Simulation summary

O6SSb2 in C2/c by r²SCAN → volume 14.2 Å³/atom